| compound | space group | system | functional | remark | result | experiment |
|---|---|---|---|---|---|---|
| orthorhombic Hf2ZrSnO8 | Pmmm | V_O[0] (next to 3 Hf), 24-atom cell, from the pure elements | vdW-DF | doubtful: it includes the strain energy of another functional's geometry | defect formation enthalpy ΔHf 7.15 eV | - |
| Hg | - | (001) thin film, about 8 Å thick, with Li for the outermost Hg | WC | - | work function Φ 3.09 eV | - |
| trigonal InGa3Al2P6 | P3m1 | - | PET-OMat-S (machine-learned potential) | - | bulk modulus K 74 GPa | - |
| cubic CuSe (1 1 0) | F-43m | 7.6 Å film | DFT (PBEsol) | - | work function Φ 5.57 eV | - |
| trigonal Sn2S3Se | P3m1 | Se_Sn[0] (next to 3 S and 3 Se), 24-atom cell | PBE+D3(BJ) | - | mean outward relaxation of the nearest neighbours around the defect -0.021 angstrom; maximum change in position of a host atom 0.047 angstrom | - |
| Ca2Ti2MnO8 | C2/m | neutral H interstitial, 26-atom cell | hybrid DFT (HSE06) | - | calculated energy gap between occupied and unoccupied states 1.669 eV; total spin magnetic moment of the cell 5 μ_B; largest atomic spin magnetic moment 2.607 μ_B | - |
| CdCl2 | - | Sb_Cd in a sheet, 25% Sb | DFT (r2SCAN) | - | IP 5.56 eV | - |
| orthorhombic VB2 | Cmmm | - | DFT (PBE) | - | density 5.094 g/cc; mean distance to the closest neighbouring atom 1.922 angstrom; mean V–neighbor distance (12 nearest neighbors) 2.303 angstrom | VB2 (AlB2 type, P6/mmm): density = 5.1 g/cm³ (X-ray density) |